DFT results

formula & symmetry & method & computed bandgap energy [eV] \\
\hline
LaLuS3 & Pnma & HSE06 & 3.39 \\